rhombohedral Na3Sn2ClF6 in R-3c, no. 167, Tb(Na), Wyck. 12c, x/a = 0, y/b = 0, z/c = 0.18
functional: r²SCAN with HSE06 band edges
remark: further charges may be stable
number of unpaired electrons outside 4f shells in charge state +2: 0.00
number of unpaired electrons outside 4f shells in charge state +1: 1
number of unpaired electrons outside 4f shells in charge state 0: 0.00